Calculated properties

## NpNiSi₃ (I4mm)
r2SCAN results
total magnetic moment per atom: 0.78 μB per atom

## Yb₃Co₂H₁₂ (P3̄m1)
r2SCAN results
total magnetic moment per atom: 0.00 μB per atom

## K₄CuPu₃O₁₂ (Im3̄m)
r2SCAN results
total magnetic moment per atom: 0.17 μB per atom

## Li2EuHfF8 (I-4)
r2SCAN results
total magnetic moment per atom: 0.58 μB per atom

## Ra2NpAmO6 (Fm-3m)
r2SCAN results
total magnetic moment per atom: 0.00 μB per atom

## FeIn₂Te₄ (I4̄)
r²SCAN+rVV10 results
total magnetic moment per atom: 0.00 μB per atom

## Rh₂MnIn (Fm3̄m)
r2SCAN results
total magnetic moment per atom: 0.00 μB per atom

## Na₆HfF₁₂ (P1̄)
r2SCAN results
total magnetic moment per atom: 0.00 μB per atom

## Tl₄PbPu₃O₁₂ (Im3̄m)
r²SCAN+U results
total magnetic moment per atom: 0.00 μB per atom

## MgPdIr2O6 (Cmmm)
r2SCAN results
total magnetic moment per atom: 0.17 μB per atom

## AgCdBr4 (P2/m)
r²SCAN+rVV10 results
total magnetic moment per atom: 0.00 μB per atom

## ScMnGa (Imma)
r2SCAN results
total magnetic moment per atom: 0.00 μB per atom

## Sr₈Ag₂Ga (Cm)
r2SCAN results
total magnetic moment per atom: 0.00 μB per atom

## Rb₂TlCu₂Cl₆ (P1̄)
r²SCAN+rVV10 results
total magnetic moment per atom: 0.09 μB per atom

## LiMn₄N₄ (I4/m)
r2SCAN results
total magnetic moment per atom: 0.00 μB per atom

## C40 VGe₂
r2SCAN results
total magnetic moment per atom: 0.14 μB per atom

## Cs₂AuO₂ (I4/mmm)
r²SCAN+rVV10 results
total magnetic moment per atom: 0.00 μB per atom

## PdPt₃ (Cmmm)
r2SCAN results
total magnetic moment per atom: 0.18 μB per atom

## CsPuSbO₆ (Imma)
r2SCAN results
total magnetic moment per atom: 0.00 μB per atom

## CsTaVS₅ (P1̄)
r²SCAN+rVV10 results
total magnetic moment per atom: 0.00 μB per atom

## Cr₅Te₄Se₄ (C2/m)
r2SCAN results
total magnetic moment per atom: 1.10 μB per atom

## CdCo₂F₆ (P3̄1m)
r²SCAN+U results
total magnetic moment per atom: 0.00 μB per atom

## NaTlPdF₆ (P4₂nm)
r2SCAN results
total magnetic moment per atom: 0.00 μB per atom

## Ni2Pd9Ag (P4/mmm)
r2SCAN results
total magnetic moment per atom: 0.39 μB per atom